Crystal; Space group; Functional; Result
thoreaulite (SnTa2O6); -; DFT (r2SCAN); "calculated minimum direct band gap 2.47 eV; calculated band-gap energy (incl. SOC) 2.40 eV"
SrCrF4; I4/mcm; r2SCAN+U; calculated minimum direct band gap 3.26 eV